Calculated properties

compound  symmetry  theory  volume-normalized absorption cross section of a small nanosphere in water (400–700 nm) [μm²/μm³]  volume-normalized absorption cross section of a small nanosphere in water (700–1350 nm) [μm²/μm³]
tetragonal Y₂TiPt₉  P4/mmm  r2SCAN  8.1  2.9
tetragonal Y₄ZrP₅  I4/mmm  r2SCAN  13  6.1
tetragonal Sc₃Ag₂Ga  P4/mmm  r2SCAN  22  7.0
tetragonal Ag₄Au₄Bi  I4/mmm  r2SCAN  20  3.6
BaEuCu2Sb2  P-3m1  r2SCAN+rVV10  15  1.5
orthorhombic Mg₅TiRh₆  Cmmm  r2SCAN  16  7.0
orthorhombic LaCu₃Si  Cmcm  r2SCAN  23  4.8
hexagonal Hf₂Nb₂Al₃  P6/mmm  r2SCAN  15  4.1